First-principles data

Crystal; Functional; Remark; Shortest distance to an Si atom at the most stable adsorption site [angstrom]; Height h at the preferred adsorption site, above the top atom of the clean surface [angstrom]; QTAIM (Bader) charge at the minimum-energy site [e]; abs(μ_spin) on the adatom (Hirshfeld, lowest site) [Bohr magnetons]
isolated Ag atom on 2×1-reconstructed Si(100) with each dimer atom capped by one H; r2SCAN+rVV10; it lies within the top layers, so is no ordinary adatom; 2.73; -1.73; 0.03; 0.24